First-principles data

When an antiparallel bilayer of HfS2 on GaS with its upper layer shifted 5/6 of the cell's long diagonal from AbbA AcB stacking (sites lettered from the bottom, anions in capitals, strained to a common lattice, AbbA BaC is at 1/3) is calculated with r2SCAN+rVV10 (remark: not checked against measurements), the relative stacking energy (AbbA BaC set to zero) is 33.49 meV per unit cell, the vdW gap d_vdW (atomic plane to atomic plane) is 3.439 Å and the electrostatic potential of the top vacuum region relative to the bottom one is -76.9 mV.